First-principles data

At the Boltzmann equation in r2SCAN level, LaSn₆Ru₃IrTe₆ (space group R3, No. 146) shows a share of the lattice thermal conductivity that is tunnelling between modes at 300 K by the Boltzmann equation in r2SCAN of 9.00 %, a ratio of the best direction's lattice thermal conductivity to the worst's at 300 K by the Boltzmann equation in r2SCAN of 1.11, a lattice thermal conductivity in its worst direction at 300 K by the Boltzmann equation in r2SCAN of 1.68 W/(m K), a mean width of the phonons, as a share of their frequency, at 300 K by the Boltzmann equation in r2SCAN of 1.10 % and a mean lattice thermal conductivity in r2SCAN at 300 K of 1.74 W/(m K).
At the Boltzmann equation in r2SCAN level, Cs2Li2HfO4 (space group Cmce) shows a share of the lattice thermal conductivity that is tunnelling between modes at 300 K by the Boltzmann equation in r2SCAN of 47.00 %, a ratio of the best direction's lattice thermal conductivity to the worst's at 300 K by the Boltzmann equation in r2SCAN of 1.37, a lattice thermal conductivity in its worst direction at 300 K by the Boltzmann equation in r2SCAN of 0.59 W/(m K), a mean width of the phonons, as a share of their frequency, at 300 K by the Boltzmann equation in r2SCAN of 6.60 % and a mean lattice thermal conductivity in r2SCAN at 300 K of 0.67 W/(m K).
At the Boltzmann equation in r2SCAN+rVV10 level, Cd4BeTe5 (space group I-4) shows a share of the lattice thermal conductivity that is tunnelling between modes at 300 K by the Boltzmann equation in r2SCAN of 2.50 %, a ratio of the best direction's lattice thermal conductivity to the worst's at 300 K by the Boltzmann equation in r2SCAN of 1.18, a lattice thermal conductivity in its worst direction at 300 K by the Boltzmann equation in r2SCAN of 3.25 W/(m K), a mean width of the phonons, as a share of their frequency, at 300 K by the Boltzmann equation in r2SCAN of 1.44 % and a mean lattice thermal conductivity at 300 K by the Boltzmann equation in r2SCAN of 3.64 W/(m K).
At the Boltzmann equation in r2SCAN level, breyite (CaSiO3) (space group P-1) shows a share of the lattice thermal conductivity that is tunnelling between modes at 300 K by the Boltzmann equation in r2SCAN of 16.52 %, a ratio of the best direction's lattice thermal conductivity to the worst's at 300 K by the Boltzmann equation in r2SCAN of 1.58, a lattice thermal conductivity in r2SCAN at 300 K in the worst direction of 2.30 W/(m K), a mean width of the phonons, as a share of their frequency, at 300 K by the Boltzmann equation in r2SCAN of 2.03 % and a mean lattice thermal conductivity at 300 K by the Boltzmann equation in r2SCAN of 2.97 W/(m K). As measured, it has a thermal conductivity of 2.6 W/(m K) (wollastonite, ceramic).
At the Boltzmann equation in r2SCAN level, BaGeTeO₆ (space group P312, No. 149) shows a share of the lattice thermal conductivity that is tunnelling between modes at 300 K by the Boltzmann equation in r2SCAN of 2.17 %, a ratio of the best direction's lattice thermal conductivity to the worst's at 300 K by the Boltzmann equation in r2SCAN of 2.19, a lattice thermal conductivity in its worst direction at 300 K by the Boltzmann equation in r2SCAN of 4.61 W/(m K), a mean width of the phonons, as a share of their frequency, at 300 K by the Boltzmann equation in r2SCAN of 1.11 %, a mean lattice thermal conductivity at 300 K by the Boltzmann equation in r2SCAN of 8.27 W/(m K) and a mean lattice thermal conductivity in r2SCAN at 300 K in grains of 20 nm of 3.7 W/(m K).
At the Boltzmann equation in r2SCAN+rVV10 level, CsTl₃Sn₄S₆ (space group P1̄, No. 2) shows a share of the lattice thermal conductivity that is tunnelling between modes at 300 K by the Boltzmann equation in r2SCAN of 41.97 %, a ratio of the best direction's lattice thermal conductivity to the worst's at 300 K by the Boltzmann equation in r2SCAN of 2.05, a lattice thermal conductivity in its worst direction at 300 K by the Boltzmann equation in r2SCAN of 0.31 W/(m K), a mean width of the phonons, as a share of their frequency, at 300 K by the Boltzmann equation in r2SCAN of 6.39 % and a mean lattice thermal conductivity in r2SCAN with dispersion forces at 300 K of 0.44 W/(m K).
At the Boltzmann equation in r2SCAN level, wurtzite-derived Zn₂PN₃ shows a share of the lattice thermal conductivity that is tunnelling between modes at 300 K by the Boltzmann equation in r2SCAN of 0.64 %, a ratio of the lattice thermal conductivity in r2SCAN at 300 K in the best direction to that in the worst of 1.3, a lattice thermal conductivity in r2SCAN at 300 K in the worst direction of 26.88 W/(m K), a mean width of the phonons, as a share of their frequency, in r2SCAN at 300 K of 1.1 % and a mean lattice thermal conductivity at 300 K by the Boltzmann equation in r2SCAN of 30.07 W/(m K).
According to Boltzmann equation in r2SCAN+rVV10, δ-GeS2 (space group I41/acd) has a share of the lattice thermal conductivity that is tunnelling between modes at 300 K by the Boltzmann equation in r2SCAN of 11.00 %, a ratio of the best direction's lattice thermal conductivity to the worst's at 300 K by the Boltzmann equation in r2SCAN of 1.38, a lattice thermal conductivity in its worst direction at 300 K by the Boltzmann equation in r2SCAN of 1.66 W/(m K), a mean width of the phonons, as a share of their frequency, at 300 K by the Boltzmann equation in r2SCAN of 0.80 % and a mean lattice thermal conductivity in r2SCAN with dispersion forces at 300 K of 1.9 W/(m K).